First-principles data

## BaMnAs2O8 [C2/m, No. 12]
MGGAC results
remark: not the ground state; doubtful
harmonic mean of the directional hole effective masses: 3.022 m_0

## Cu2HgSiSe2Te2 [Aem2, No. 39]
r2SCAN results
threshold energy for strong absorption (10 per micrometer): 1.503 eV
optical reflectance for 589 nm light: 35.91 %
optical constant n at 589 nm: 3.288
extinction coefficient κ (λ = 589 nm): 1.460
optical constant n at 193 nm: 1.984
extinction coefficient κ (λ = 193 nm): 1.941

## Al3PAs2(010) slab [Imm2, No. 44], film 17.9 angstroms in thickness
TPSS results
E_vac − E_VBM: 5.50 eV

## AgCuF6 [P312, No. 149], neutral Ag self-interstitial, supercell size: 24 atoms
r2SCAN results
displacement d_max of the most displaced host atom: 0.157 Å